Task: estimate the RPBE//rev-vdW-DF2 result for dissociation of adsorbed COH into CO* and H* on Al-terminated RuAl(100).
Answer: E_a from the adsorbed reactant 0.88 eV

Q: What does r2SCAN+rVV10 give for the ligand transfer F* + GaCl3 → Cl* + GaFCl2, which hands Cl to a top Hf atom (originally bonded to 5 F and 3 O) on m-HfO2(-111) fluorinated to 18.3 F per nm² (1.31 nm² cell) (remark: other bonds change too; the starting site has a lower form; the surface is metastable, as it has a lower form)?
A: The ZPE correction to the activation energy from the adsorbed state is -0.01 eV, the ZPE correction to E_TS (referenced to separated reactants) is 0.02 eV and the ΔE_ZPE for the reaction, from isolated reactants to isolated products is -0.01 eV.

Q: What does RPBE//r2SCAN+rVV10 give for the reaction La* + 3 F* + 3 Sn(acac)2(g) → La vacancy + La(acac)3(g) + 3 SnF(acac)(g) at a top La atom (originally bonded to 9 F) on (0001) facet of LaF3 (1.33 nm² cell) (remark: r2SCAN+rVV10 missed its lab check on which materials etch)?
A: The overall reaction energy per removed atom is 1.32 eV.

Q: What does transition-state theory on optB88-vdW//r2SCAN+rVV10 give for RuO4 adsorbed on bare TiN(100) (1.16 nm² cell, gas at 10 Pa) (remark: not checked against measurements; the adsorbed molecule has a nearly broken bond)?
A: The log10 of the equilibrium fractional coverage by the intact molecule at 250 °C, ignoring reactions is 0.0.

Task: estimate the ωB97M-V//r2SCAN+rVV10 result for the reaction Sn* + 4 F* + H2(g) → Sn vacancy + SnHF3(g) + HF(g) at a top Sn atom (originally bonded to 6 F) on (001) facet of SnF4 (1.65 nm² cell) (remark: r2SCAN+rVV10 missed its lab check on which materials etch).
Answer: overall reaction energy per removed atom 4.29 eV

Q: What does RPA+rSE@PBEsol//r2SCAN+rVV10 give for HCl on α-cristobalite SiO2 (101) with 4.9 F per square nanometre (coverage 0.61 per nm², intact) (remark: not checked against measurements)?
A: The ΔE_ads (negative means binding) is -0.20 eV.

Q: What does HSE06 on r2SCAN+rVV10 geometries give for an anatase TiO2 supercell of 8 formula units with 1 Dy and 1 Ta substituting for Ti (lowest arrangement found, stress-free, space group P1) (remark: not checked against measurements; 4f levels left out)?
A: The computed E_gap is 3.66 eV.

Q: What does TASK give for vacant O site near the boundary between non-crystalline SiO2 and non-crystalline InGaZnO4 (0.7 Å into the amorphous InGaZnO4 from interface 2) (remark: one site in one model; one charge is only metastable; the glass itself may hold the carrier; a lower structure may be missing; the same calculation in HSE06 missed its lab check)?
A: The E(+2/+1) − E_V, with E_V of amorphous InGaZnO4 is 2.81 eV and the E(+2/0) − E_V, with E_V of amorphous InGaZnO4 is 2.49 eV.

Task: estimate the rev-vdW-DF2//r2SCAN+rVV10 result for the reaction GaCl(g) → GaCl* (adsorption of a growth species) on H-covered (0001) surface of InN (H on three top atoms in four, 1.30 nm² cell) (remark: not checked against measurements).
Answer: energy of adsorption (negative when energetically favourable) -1.11 eV

Task: estimate the HSE06 result for Rh on Si's site in β-Si3N4 (P63/m) (net spin 2 μB at charge -1 and 3 μB at charge -2) (remark: such values missed their lab check).
Answer: reorganisation energy λ for q = -1, starting at the q = -2 equilibrium geometry 0.79 eV, HR factor, q = -1, starting at the q = -2 geometry 17, effective phonon energy at charge -1, -1/-2 configuration coordinate 38 meV, reorganisation energy λ for q = -2, starting at the q = -1 equilibrium geometry 0.87 eV, HR factor, q = -2, starting at the q = -1 geometry 19 and effective phonon energy at charge -2, -1/-2 configuration coordinate 39 meV

Task: estimate the B3LYP-D4/C-PCM with no outer waters result for the water-solvated [Cu(C2H3N3)(OH)] complex (linear, singlet, ligand bound by 1 ring N, protonated at ring N; ligand, in any protonation state: 1,2,4-triazole).
Answer: d(Cu–N_ring) 1.892 Å and bond length R(Cu–OH) 1.842 Å

Task: estimate the rev-vdW-DF2 result for the C_Ni defect 1.4 Å beneath the Al-terminated (100) surface of NiAl (C relaxes off the site) (remark: this method missed its lab check on pure metals; reference state: run without spin, though it may be magnetic).
Answer: segregation energy E_seg with respect to the same type of site at a depth of 4.3 Å (negative if this site is favoured) -2.46 eV